Ge4As2Te7 (0001)/cubic BN (110) junction; r2SCAN+rVV10; ideal work of separation: 0.371 J/m^2; shortest nearest-neighbor distance across the interface: 3.30 Å; interfacial dipole energy: -0.192 eV
SnNb2O6 (100) on a Ta3N5 (001) substrate; r2SCAN+rVV10 with HSE06 band edges; VBO (SnNb2O6 relative to Ta3N5): -0.302 eV; CBO (SnNb2O6 relative to Ta3N5): -0.0565 eV
CuAl (10-1)/IrF3 (0001) junction; r2SCAN+rVV10; shortest nearest-neighbor distance across the interface: 1.73 Å; interfacial dipole energy: -1.23 eV
Pb (111)/KNdTe2 (0001) junction; r2SCAN+rVV10; shortest nearest-neighbor distance across the interface: 3.56 Å; interfacial dipole energy: 1.42 eV
cubic ZnS (110) on a LiO (11-20) substrate; r2SCAN+rVV10 with HSE06 band edges; VBO (ZnS relative to LiO): 0.606 eV; CBO (ZnS relative to LiO): -0.352 eV
P63/mmc Nb2AlC(10-10) on P4/mmm NbRu(101); r2SCAN+rVV10; ideal work of separation: 3.33 J/m^2; shortest nearest-neighbor distance across the interface: 2.24 Å; Φ(Nb2AlC) − Φ(NbRu): -0.314 eV
Nb3Au (100)/Nb (100) junction; r2SCAN+rVV10; ideal work of separation: 4.29 J/m^2; shortest nearest-neighbor distance across the interface: 2.50 Å; Φ(Nb3Au) − Φ(Nb): 0.236 eV
Sr2In2O5 (100)/Si (100) junction; r2SCAN+rVV10; ideal work of separation: 2.71 J/m^2; shortest nearest-neighbor distance across the interface: 1.63 Å; interfacial dipole energy: -1.14 eV